Computed values

With r²SCAN, we obtain for W on Ir's site in amorphous Ir45Ta55 (mean over sites) (remark: not checked against measurements; a learned potential made the glass; only 2 sites gave a value; sites were chosen for an easy hop of the host's atom) an energy gained on bringing an Ir vacancy from far away to a neighbouring site of -0.19 eV and a hopping barrier to a neighbouring vacant Ir site of 0.91 eV. Calculations on antipolar orthorhombic (Pbca) Hf0.5Zr0.5O2 with Gd on 6.25% of the cation sites and compensating vacancies on 1.56% of the O sites (stress-free, one quasi-random Hf15Zr15Gd2O63 cell) with HSE06 on r2SCAN+rVV10 geometries (remark: not checked against measurements; 4f levels left out) yield a shift of the highest occupied level from its position in the polar Pca2_1 phase, using anion alignment of -0.09 eV and an E_CBM − E_CBM(polar Pca21 phase), aligned at the anions of 0.06 eV.